## NaAl(CO3)2·10H2O (space group #2)
r2SCAN+rVV10 results
enthalpy of formation: -1.32 eV atom⁻¹

## Ca2ZrS4 (space group Pbam)
r2SCAN+rVV10 results
enthalpy of formation: -2.17 eV atom⁻¹